r²SCAN molecular dynamics gives the recoil ejection of GeH from the surface of Si0.5Ge0.5(100), with OH on each dimer's Si and H on its Ge, on alternate sides of the row (kick along the outward normal to the group GeH as a whole, which has 1 Ge-Ge and 2 Ge-Si bonds to the surface and whose Ge lies 2.12 Å below the highest atom, 1.22 nm² cell at 0 K, one trajectory after a recoil of 8.166 eV) a GeH restoring force (t = 11.8 fs) of 3.19 eV/Å, a GeH restoring force (t = 23.8 fs) of 4.19 eV/Å, a GeH restoring force (t = 38.8 fs) of 3.64 eV/Å, a GeH restoring force (t = 57.32 fs) of 1.96 eV/Å, a GeH restoring force (t = 82.86 fs) of 0.69 eV/Å and a GeH restoring force (t = 112.17 fs) of 0.89 eV/Å.